ilmenite-type ZnTiO3 (R-3), (0001) surface | band alignment in G0W0 (on r2SCAN's bands) | ionisation energy by G0W0 7.66 eV | electron affinity by G0W0 2.62 eV
Ba2Zr3S8 (C2/m) | r2SCAN+rVV10 | calculated band gap 1.81 eV
Ba2InRuO6 (No. 164) | r2SCAN | net magnetic moment 0.00 μB per atom
PbNd4Te3 (No. 139) | r2SCAN | volume 32.7 Å³ per atom